We ran r2SCAN+rVV10 on trigonal SrMn2Sb2 (P-3m1) (remark: without LO-TO splitting) and found that its highest optical phonon frequency at Γ is 210 cm⁻¹.